Simulation summary

Mg2ZrO4 [I-42d] / HSE06@PBE / computed width of the largest electronic gap close to EF 5.278 eV / computed energy separation between the highest filled and lowest empty states 5.278 eV
GeSi2N4 [Pm] / DFT (LDA) / computed width of the largest electronic gap close to EF 3.355 eV / computed energy separation between the highest filled and lowest empty states 3.355 eV
NaLiAg2Cl4 [Pmm2], neutral Ag_Li, 32-atom cell / DFT-HSE06 / computed width of the largest electronic gap close to EF 3.211 eV / computed energy separation between the highest filled and lowest empty states 3.211 eV
SiGe2 [P3m1], Ga_Si (next to 4 Si), 8.33% Ga / GFN1-xTB (tight binding) / computed width of the largest electronic gap close to EF 0.201 eV / computed energy separation between the highest filled and lowest empty states 0.000 eV
In3GaTeSe3 [P3m1] / HSE06@PBE / computed width of the largest electronic gap close to EF 0.550 eV / computed energy separation between the highest filled and lowest empty states 0.550 eV
tetragonal rutile tin(IV) oxide, Fe_Sn, 1 in 8 / DFT-PBE (remark: doubtful: the moment doesn't fit the electron count, so bands are partly filled on this k-mesh) / computed width of the largest electronic gap close to EF 0.296 eV / computed energy separation between the highest filled and lowest empty states 0.000 eV; vs experiment: SnO2 (P42/mnm): band gap 3.7 eV (n-type)
Cd5HgS6 [P3m1] / HSE06@PBE / computed width of the largest electronic gap close to EF 1.625 eV / computed energy separation between the highest filled and lowest empty states 1.625 eV
rutile HfO2 [P42/mnm] / HSE06@PBE / computed width of the largest electronic gap close to EF 5.679 eV / computed energy separation between the highest filled and lowest empty states 5.679 eV; vs experiment: HfO2 (phase not stated): band gap 5.8 eV (approximate)
Al3P2As [P3m1], Sb_As, 1 in 4 / DFT-PBE / computed width of the largest electronic gap close to EF 0.941 eV / computed energy separation between the highest filled and lowest empty states 0.941 eV
HfZrTi2S8 [Pm] / DFT-PBE / computed width of the largest electronic gap close to EF 0.490 eV / computed energy separation between the highest filled and lowest empty states 0.490 eV
yttrium monoaluminate [R32], N_O (next to 2 Al and 2 Y), 8.33% N / HSE06@PBE / computed width of the largest electronic gap close to EF 2.677 eV / computed energy separation between the highest filled and lowest empty states 2.063 eV / total spin magnetic moment of the cell 1 Bohr magnetons / highest spin magnetic moment among all atomic sites 0.250 Bohr magnetons
3R-WS2 [R3m], P substituting for S (site 1 of 2), 1 in 24 / r2SCAN+D3(BJ) / computed width of the largest electronic gap close to EF 0.970 eV / computed energy separation between the highest filled and lowest empty states 0.000 eV; vs experiment: undoped WS2 (3R, R3m): optical gap 2.07 eV